Calculated properties

Formula & Space group & Theory & Remark & Result \\
\hline
Fm-3m HfN(100) on I-42m Cu2ZnGeS4(001) & - & r2SCAN+rVV10 & this method failed a lab check: work of separation & ideal work of separation (W_sep) 1.68 J/m² \\
Pb(001)–Ta₂O₅(100) (B-type pentoxide structure) interface & - & r2SCAN+rVV10 & - & interfacial spacing d 2.70 angstrom \\
I4/mcm Mo5Si3(101) on Pbcn BiVO4(010) & - & r2SCAN+rVV10 & - & d_min (film–substrate) 2.00 angstrom; interface dipole potential -0.522 eV \\
NaCl(110) (Fm3̄m)/AlGaN₂(100) (Pmc2₁) [wurtzite (11-20)] heterointerface & - & r2SCAN+rVV10 with HSE06 band edges & - & Ev(film) - Ev(substrate) -2.74 eV; Ec(film) - Ec(substrate) -0.443 eV \\
IrAs₃(110) (Im3̄)/Cu₂O(110) (Pn3̄m) heterointerface & - & r2SCAN+rVV10 with HSE06 band edges & - & Ev(film) - Ev(substrate) 1.28 eV; Ec(film) - Ec(substrate) 0.0586 eV \\
Al(100) (Fm3̄m)/Ca₄P₂O(001) (I4/mmm) interface, coincidence cell 2 & - & r2SCAN+rVV10 with HSE06 band edges & this method failed a lab check: a barrier's change between two metals on one substrate & n-type Schottky barrier 0.625 eV; p-type Schottky barrier 1.41 eV \\
ZrNCl on WSi2N4 & - & r2SCAN+rVV10 & - & Eb 17.3 meV/Å²; vdW gap width 3.25 angstrom; interface dipole energy -0.00844 eV \\
Al0.4375Ga0.5625Sb/Al0.5Ga0.5Sb on In0.25Al0.75Sb(001) & - & HSE06+SOC & - & Ec(second layer) - Ec(first layer) 0.0684 eV; Ev(first layer) - Ev(second layer) 0.0341 eV; computed bandgap of the first layer 0.880 eV; computed bandgap of the second layer 0.983 eV \\
amorphous HfO₂–AuRu interface & - & r2SCAN with HSE06 band edges & a learned potential made the glass; doubtful & p-type Schottky barrier 3.10 eV \\
Ba₃W₂O₉(011̄2) (R3̄c)/BaSnO₃(110) (Pm3̄m) & - & r2SCAN+rVV10 & - & ideal work of separation (W_sep) 1.19 J/m²; d_min (film–substrate) 2.20 angstrom; interface dipole potential -0.448 eV \\
Ag(111)–Hf-ended SrHfO₃(010) (orthorhombic perovskite structure) interface & - & r2SCAN+rVV10 with HSE06 band edges & - & n-type Schottky barrier 2.58 eV \\
ScSe₅ & #63 & r²SCAN & - & net magnetization 0.00 μB/atom \\